Calculated properties

With rev-vdW-DF2 with HSE06 band edges, we obtain for vanadium at the Al position in zinc-blende AlP (chemical potentials referenced to the elemental phases) (remark: not checked against measurements) a defect formation energy E^f for a mid-gap Fermi level of 1.70 eV and a preferred defect charge q with the electron chemical potential at mid-gap of 0.00 e.
Calculations on an As vacancy near the interface of pseudomorphic In0.5Ga0.5P on GaAs(001) (2.1 Å into the GaAs from interface 1, at a site bonded to 4 Ga) with hybrid DFT (HSE06) (remark: one site in one model; a metastable level; this method missed its lab check; includes rebonding) yield a vertical CTL from q = 0 to q = -1 with respect to the GaAs VBM of 1.23 eV, an E_rel (q: 0 → -1, after the vertical transition) of 0.53 eV, a vertical CTL from q = -1 to q = 0 with respect to the GaAs VBM of 0.11 eV, an E_rel (q: -1 → 0, after the vertical transition) of 0.58 eV and a ΔQ between the relaxed geometries of charge states 0 and -1 of 10.9 amu^½ Å.
With DFT (r2SCAN), we obtain for an O atom (bonded to 1 In, 2 Ga and 1 Zn at 1.87 to 2.18 Å) in amorphous In-Ga-Zn oxide (In:Ga:Zn = 1:4:1) (defect-free, quenched sample 7) (remark: such values missed their lab check; a learned potential made the glass) a ¹⁷O quadrupolar coupling constant C_Q of -2.11 MHz and an EFG asymmetry parameter η of 0.78.
Calculations on the reaction Ga-O + H2S → Ga-SH + H-O of one molecule with one Ga-O bond in amorphous Ga2O3 (at one 1.79 Å bond picked for a low transition state and for a low product, with the attacked Ga bonded to 4 O, and the leaving O to 2 Ga at an angle of 103° to the bond) with r2SCAN on r2SCAN+rVV10 geometries (remark: the same calculation in r2SCAN+rVV10 missed its lab check on reaction energies; a learned potential made the glass; other bonds change too; the search is unsure in glasses with a metal; the molecule falls apart with next to no barrier; the attacked bond doesn't fully break) yield a reaction energy relative to the gas-phase molecule and the pristine glass (negative = exothermic) of -0.64 eV.
With r2SCAN molecular dynamics, we obtain for one impact of a neutral 12 eV H atom on bare Si(100) p(2x2) slab with tilted dimers (incidence: normal, impact parameters: 1.79 Å (first-layer Si) and 0.84 Å (Si, 1.4 Å deep), slab temperature: 0 K, depth origin: topmost host atom, positive downward) (remark: one trajectory, not a mean) a PE gain (t = 0.2 fs) of -0.13 eV, a PE gain (t = 1.5 fs) of -0.35 eV, a PE gain (t = 2.8 fs) of -0.74 eV, a PE gain (t = 4 fs) of -1.21 eV, a PE gain (t = 5.3 fs) of -1.25 eV and a PE gain (t = 6.6 fs) of 0.57 eV.
With r2SCAN+rVV10 with HSE06 band edges, we obtain for Na at the Al position in ordered AlSb0.75As0.25 in P-43m, cubic (ordered phase of the alloy) (remark: spin-orbit coupling matters here, and is left out) a charge-state transition level (-1/-2) referenced to the VBM of 0.74 eV and a charge-state transition level (-1/-2) under the CBM of 0.68 eV.
With transition-state theory with Eckart tunneling on PBE0-D3(BJ)//ωB97X-D3(BJ), we obtain for the metathesis reaction SnH3(CH3) + AlH3 → SnH4 + AlH2(CH3) in the gas phase (remark: not checked against measurements) a log₁₀ of the second-order rate constant (cm³ molecule⁻¹ s⁻¹) in the infinite-pressure limit at 100 °C of -17.9, a log₁₀ of the second-order rate constant (cm³ molecule⁻¹ s⁻¹) in the infinite-pressure limit at 200 °C of -16.8, a log₁₀ of the second-order rate constant (cm³ molecule⁻¹ s⁻¹) in the infinite-pressure limit at 300 °C of -16.1 and a log₁₀ of the second-order rate constant (cm³ molecule⁻¹ s⁻¹) in the infinite-pressure limit at 400 °C of -15.6.
Calculations on Li on Sb's site in rhombohedral Sb2Te3 in R-3m with r2SCAN+rVV10 with HSE06 band edges (remark: a further charge may be stable; this method missed its lab check) yield a highest stable defect charge state of 0.00 e and a lower limit of the stable charge states of -2 e.
Calculations on anion-doped polar o-HfO2 with 3.12% of the anion sites occupied by N and 1.56% of the O sites vacant as charge compensation ((111) film, -2% biaxial strain, Hf32O61N2 supercell, uniform switching with polar and spacer layers exchanging roles) with DFT (LDA) (remark: the same calculation in r2SCAN+rVV10 missed its lab check; real films switch at far lower fields) yield an ideal coercive field from the steepest point of the switching energy profile, forward of 12.4 MV/cm and an Ec (intrinsic, max. path slope, backward) of 9.6 MV/cm.
Calculations on gaseous Pd(acac) (name: (acetylacetonato)palladium) with binary-encounter-Bethe (BEB) theory on G0W0 levels//ωB97X-D3(BJ) (remark: not checked against measurements) yield a total electron-impact ionization cross section Q_ion(10 eV) of 0.591 Å², a total electron-impact ionization cross section Q_ion(12 eV) of 1.86 Å², a total electron-impact ionization cross section Q_ion(15 eV) of 4.29 Å², a total electron-impact ionization cross section Q_ion(20 eV) of 9.18 Å², a total electron-impact ionization cross section Q_ion(30 eV) of 16.1 Å² and a total electron-impact ionization cross section Q_ion(50 eV) of 21.9 Å².
With harmonic transition-state theory on r2SCAN+rVV10//rev-vdW-DF2, we obtain for SiH2I2* dissociation to SiH2I* + I* on the (111) face of Si-terminated NiSi2 carrying 5.2 CH2CHCH2 per nm² (A = 1.15 nm²) (remark: the same calculation in rev-vdW-DF2 missed its lab check on clean surfaces' barriers; the surface itself rearranges; the layer has a lower arrangement that the search missed; the barrier may be too high, as the path starts above the reactants' lowest state; the layer rearranges into a higher form than its reference, and a lower one may exist; the search may have missed a lower arrangement of the layer; only an estimate, as no saddle converged) a log10 of the forward rate constant in s⁻¹ at 200 °C of -6.2, a log10 of the forward rate constant in s⁻¹ at 300 °C of -2.9, a log10 of the forward rate constant in s⁻¹ at 400 °C of -0.6 and a log10 of the reverse reaction rate per site in s⁻¹ at unit coverages and 300 °C of -7.7.
Calculations on intact adsorbed WF6 on fluorinated monoclinic HfO2(-111), with 18.3 F per nm² (coverage 0.76 per nm²) with r2SCAN on r2SCAN+rVV10 geometries (remark: the surface is metastable, as it has a lower form; a bond of the surface opens) yield a ΔVL on adsorption with respect to the adsorbate-free substrate of -0.53 eV.